First-principles data

CdZn2Te3(132) surface (#44) / r²SCAN+rVV10 / E_surf 0.41 J m⁻²
BaMg11Al (C2/m), (110) surface / DFT-r2SCAN / E_surf 0.71 J m⁻²